First-principles data

DFT (r2SCAN) run on BeCdMg₄S₆ in P2/m finished: formation energy from the elements = -1.3 eV per atom
hybrid DFT (HSE06) run on GaCoFeRu in P-42m (remark: doubtful: it includes the strain energy of another functional's geometry) finished: formation energy from the elements = -0.4 eV per atom
r2SCAN+SOC run on Sc₂Si₃Ge in Pm (remark: doubtful: it includes the strain energy of another functional's geometry) finished: formation energy from the elements = -0.5 eV per atom
SevenNet-l3i5 (machine-learned potential) run on Ni₂NpGe₂ in I4/mmm (remark: not the ground state) finished: formation energy from the elements = -0.3 eV per atom